Computed values

r2SCAN meta-GGA predicts that L12-ordered CoPt$_{3}$ has a G of 96 GPa and a Young modulus of 255 GPa.
r2SCAN meta-GGA predicts that the YAlCO(01$\bar{1}$5) surface [R$\bar{3}$m, no. 166] has a surface energy γ of 1.43 J/m^2.
r2SCAN+DMFT at 600 K with a fixed double counting predicts that L10-ordered MnGa has a relative DMFT spectral weight of the magnetic ions at the poorer gap edge (taken as 0 for no gap or a gap set by a wide band) of 0.00 % and a mean persistent Mn moment (DMFT) of 2.85 Bohr magnetons.
r2SCAN meta-GGA predicts that CaAl$_{2}$Ge$_{2}$O$_{8}$ [P$\bar{3}$, no. 147] has a density ρ of 3.43 g cm⁻³, an energy above the convex hull of competing phases of 42 meV/atom and an E$_{coh}$ of 5.72 eV/atom.
HSE06 hybrid DFT predicts that Cu2AlBSe4 [I-4] has a calculated energy band gap of 2.64 eV.
r2SCAN meta-GGA predicts that the intermetallic TiMnSn$_{4}$(10$\bar{1}$1) surface [P6$_{2}$22, no. 180] has a surface energy γ of 0.81 J/m^2.
r2SCAN+rVV10 predicts that Y$_{2}$TeSe$_{2}$ [Immm, no. 71] has a density ρ of 4.86 g cm⁻³, an energy above the convex hull of competing phases of 14 meV/atom and an E$_{coh}$ of 5.33 eV/atom.
r2SCAN meta-GGA gives the (11$\bar{2}$1) facet of LaIr$_{3}$Ge$_{2}$ (lanthanum iridium germanide) [P6/mmm, no. 191] a surface energy γ of 1.41 J/m^2.